| Crystal | Symmetry | Case | Method | A(¹³C) principal value (smallest in magnitude) [MHz] | Principal ¹³C hyperfine coupling constant of intermediate magnitude [MHz] | ¹³C hyperfine principal value Azz (largest in magnitude) [MHz] | Core polarisation term of the ¹³C isotropic HFCC [MHz] |
|---|---|---|---|---|---|---|---|
| 4H-SiC | P6_3mc | Ni substituting for Si (Ni_{Si}), 4H polytype, charge -1, spin 3/2, on the hexagonal site of Si, about C3v symmetry, nucleus: C with 3 Si at 1.85 Å and 1 Ni at 1.98 Å, 1.98 Å from the atom with the most spin, mean of 3 alike | HSE06 hybrid DFT | 10.3 | 10.6 | 28.4 | -7.38 |